[RPA@r2SCAN] YC [P-6m2]: energy relative to the Cmcm phase = 299.2 meV atom⁻¹
[DFT (PBEsol)] Na2MgSnCl6 [R3]: volumetric mass density = 2.691 g/cm^3, mean distance to the closest neighbouring atom = 2.585 Å, a-axis lattice constant = 6.856 Å, lattice parameter c = 18.26 Å, mean bond length between the Mg site and its 6 nearest neighbours = 2.519 Å